Simulation summary

amorphous-phase InGaZnO₄, Zn atom (bonded to 3 O; to 4 O without the defect; 1.70 Å from the defect) at an O vacancy holding one H (charge -1; as H on metal; the missing O was bonded to 3 In and 1 Zn; nearest metals Zn at 1.5 Å, Zn at 1.7 Å, Zn at 1.8 Å, Zn at 2.4 Å and Zn at 3.2 Å) / r2SCAN (remark: not checked against measurements; a learned potential made the glass; metals trap two of the electrons, and in HSE06 such forms are almost never as stable as charge +1; includes a lasting rearrangement of the glass; without the cell's charged background, about 0.2 eV higher per unit of positive charge; with the core hole its sign may differ) / initial-state Zn 1s core-level shift (CLS) from the mean Zn binding energy in the defect-free film 0.63 eV / initial-state zinc 1s core-electron binding energy minus that of the same atom without the defect 0.70 eV